Calculated properties

a free-standing (10-10) film of 5 cation layers cut from hexagonal (P-3m1) La2O3, indexed on a 3.9 × 3.9 × 6.1 Å cell, bare by r2SCAN+rVV10 (remark: not checked against measurements) → surface stress along the 3.93 Å cell edge (tensile positive) 3.48 N/m, tension-positive surface stress at right angles to the cell's 3.93 Å side -0.81 N/m, magnitude of the surface stress f_xy (x along the 3.93 Å cell edge) 0.36 N/m
gaseous ZrCpCl3, name: trichloro(cyclopentadienyl)zirconium by G0W0@ωB97X-D3(BJ)//ωB97X-D3(BJ) (remark: not checked against measurements) → E_B of occupied level 7 (numbered from the HOMO, degenerate levels grouped) 14.4 eV, E_B of occupied level 8 (numbered from the HOMO, degenerate levels grouped) 14.8 eV, E_B of occupied level 9 (numbered from the HOMO, degenerate levels grouped) 18.5 eV, E_B of occupied level 10 (numbered from the HOMO, degenerate levels grouped) 19.0 eV, E_B of occupied level 11 (numbered from the HOMO, degenerate levels grouped) 23.6 eV, E_B of occupied level 12 (numbered from the HOMO, degenerate levels grouped) 24.0 eV
F_O-doped cubic SrTiO3 (Pm-3m) at 4.17% O-site occupancy (2.1×10^21 cm^-3), neutral dopants on a regular lattice, r2SCAN cell of the dopant-free crystal, SOC off by LAK on r2SCAN geometries (remark: not checked against measurements; forms that distort the whole host were lower) → carrier group velocity at the Fermi surface divided by that of the pristine host band, corrected for the array's zone folding 0.91, unfolded spectral weight at the Fermi level 97 %, proportion of the band's wavefunction weight on F sites at E = E_F 0.1 %, wavefunction weight of the undoped band on the replaced atom at k_F 0.1 %
bare Si(111), with adatoms and rest atoms (2×2), O atom (in ClMoO2; bonded to Mo, and to Si of the surface; one of 2 alike) of reacted MoO2Cl2 (split into ClMoO2 (on Si) and Cl (on Si)), surface concentration Γ = 0.65 nm⁻² by HSE06 ΔSCF on r2SCAN+rVV10 geometries (remark: not checked against measurements; the real surface's full reconstruction is left out; other products may be lower; less sure, as electrons probably drifted into a level that the hole pulls down) → E_B(O 1s) − E_B(O 1s, O bonded to Mo in MoO2Cl2 gas) -3.16 eV
scission of surface-bound CH3N(CH)CH2 into surface-bound CH3NCH2 and CH on Pt(111) by RPBE//rev-vdW-DF2 → barrier height from the adsorbed reactant to the transition state 1.60 eV
Ge(100)-p(2×2) (clean, buckled dimers), surface Ge atom (bonded to 3 Ge, and to N of the adsorbate; 0.5 Å below the adsorbate-free surface's top heavy atom) beside intact adsorbed NMe3, surface concentration Γ = 0.78 nm⁻² by r2SCAN+rVV10 → shortest Ge-Ge bond distance 2.48 Å, longest Ge–Ge bond length 2.57 Å, Ge–N bond length to the adsorbate 2.13 Å
FeCl2(10-14), reaction Fe* + TMEDA(g) → Fe(TMEDA)* (TMEDA = tetramethylethylenediamine) at a top Fe atom (originally bonded to 5 Cl), 1.50 nm² cell by rev-vdW-DF2//r2SCAN+rVV10 (remark: not checked against measurements; its electronic state is in doubt) → reaction energy of the ligand's uptake -1.30 eV
In segregated to the coincidence interface between Cu(001) and TiN(001), substitutional solute on the Cu sublattice at 1.3 Å from the interfacial plane, 0.83 nm² per solute, 13:9 supercell matching, rotation 33.7°, in-plane strain in TiN of 1.5% and 1.5% by DFT-r2SCAN (remark: not checked against measurements; an idealized interface, with no sites tried inside the TiN) → segregation energy ΔE_seg from a bulk Cu substitutional site (negative if bound) -0.36 eV